Computed values

vdW-DF predicts that tungsten disulfide (WS₂) in No. 194 (at 3 GPa) has an enthalpy relative to the R3m phase of 1.95 meV per atom.